DFT results

bare (100) face of MgO, surface Mg atom (bonded to 5 O, and to N of the adsorbate; 0.1 Å above the adsorbate-free surface's top heavy atom; one of 2 alike) beside intact adsorbed N2H4, coverage 0.71 × 10¹⁴ cm⁻² by r²SCAN ΔSCF on r²SCAN+rVV10 geometries (remark: its calibration, in a metal, may not carry over) => Mg 2p3/2 core ionization energy (relative to the vacuum level of the surface with no adsorbate, calibrated using one experimental peak) 53.76 eV